P2S3 (diphosphorus trisulfide) [#62], (0 1 1) surface | r2SCAN+rVV10 (remark: perhaps lowered by a distortion) | surface energy 0.13 J/m^2
Ba3MoO6 (1 1 -3) surface [#14] | r2SCAN+U | surface energy 0.63 J/m^2